| crystal | case | theory | remark | result |
|---|---|---|---|---|
| thermal ALD of ZrSi2 on Si-terminated ZrSi2(021) (axes c < a < b) from ZrF4, then SiH2Cl2 | doses: 10 Pa for 2 s then 100 Pa for 10 s, with 5 s purges | a mean-field microkinetic model on r2SCAN+rVV10//rev-vdW-DF2 (worse than guessing on published processes) | this model missed its lab check; some by-products' volatility is assumed; no growth of ZrSi2, with solid ZrCl3 favoured; that may be false, as this functional puts deposition too far uphill | net Si growth per cycle at 200 °C 0.00 atoms/nm²; net Zr growth per cycle at 200 °C 0.00 atoms/nm²; net Si growth per cycle at 300 °C 0.043 atoms/nm²; net Zr growth per cycle at 300 °C 0.021 atoms/nm² |
| thermal ALD of TiSi2 on Si/Ti-terminated C54-TiSi2(131) (axes a < b < c) from TiCl4, then SiH4 | doses: 10 Pa for 2 s then 100 Pa for 10 s, with 5 s purges | a mean-field microkinetic model on rev-vdW-DF2 (worse than guessing on published processes) | this model missed its lab check; some by-products' volatility is assumed; whether it grows is reversed if a metal atom can join or leave the film with one halogen; saturation is unsure, as dense layers rebuild the surface; no growth of TiSi2; that may be false, as this functional puts deposition too far uphill | net Si growth per cycle at 400 °C 0.25 atoms/nm²; net Ti growth per cycle at 400 °C 0.12 atoms/nm² |